First-principles data

Task: estimate the HSE06 ΔSCF on r2SCAN+rVV10 geometries result for a Hf atom (in ClHf; bonded to Cl, and to 3 O of the surface) of the adsorbed product of the step O-H* + (O)2HfCl2* → (O)3HfCl* + HCl (earlier: HfCl4 binds at O-H and loses Cl as HCl, then the grafted group loses Cl as HCl to another O-H) on amorphous SiO2 surface with OH at an areal density of 4.1 nm⁻² (surface coverage 0.69 nm⁻²) (remark: not checked against measurements; one small patch, and a learned potential made the glass; the surface is metastable, as it has a lower form; the product may have lower forms; less sure for a transition metal in a compound).
Answer: XPS chemical shift of Hf 4f7/2 vs. Hf bonded to 4 Cl in HfCl4(g) -0.99 eV

Q: What does PW6B95-D3(BJ)//ωB97X-D3(BJ) give for the reactant complex of the gas-phase ligand exchange TiCpCl3 + BH3 → TiHCpCl2 + BH2Cl (2S+1 = 1) (remark: not checked against measurements)?
A: The enthalpy relative to the separated reactants at 298 K is -31.5 kJ mol⁻¹.

Q: What does vdW-DF2 give for ethanethiol adsorbed on clean Ta(110) (non-dissociative adsorption, θ = 0.81 nm⁻²) (remark: at best metastable, as a reacted form is lower in r2SCAN+rVV10)?
A: The shortest bond from adsorbate S to surface Ta is 2.61 angstrom.

Task: estimate the r2SCAN+rVV10 result for the reaction O-H* + Ru(PhEt)(Et-chd) → O-Ru(PhEt)(Et-chd·H)* (Ru(PhEt)(Et-chd) = (1-ethyl-1,4-cyclohexadiene)(ethylbenzene)ruthenium) on hydroxylated (-111) surface of monoclinic ZrO2, with 4.5 bridging OH groups per nm² (1.33 nm² surface unit cell).
Answer: product-state length of the newly formed H–C bond 1.09 angstrom and product-state length of the newly formed Ru–O bond 2.24 angstrom